Calculated properties

Formula  Space group  Case  Functional  Smallest-magnitude principal value of the ¹³C hyperfine tensor [MHz]  A(¹³C) principal value (second largest in magnitude) [MHz]  Largest-magnitude principal component of the carbon-13 HFC tensor [MHz]  Core-polarization correction to the ¹³C Fermi-contact hyperfine coupling [MHz]
3C-SiC  F4̄3m, cubic  Mg incorporated on the Si sublattice, 3C polytype, charge +1, spin 3/2, about Td symmetry, nucleus: C with 4 Si at 1.88 to 1.89 Å, 5.97 Å from the atom with the most spin, mean of 12 alike  HSE06  0.06  0.12  1.32  -0.43
C  Fd-3m  Zn on C's site, charge -1, spin 1/2, about C3v symmetry, nucleus: C with 4 C at 1.53 to 1.54 Å, 3.73 Å from the atom with the most spin, mean of 3 alike  HSE06  3.58  3.72  7.05  -0.80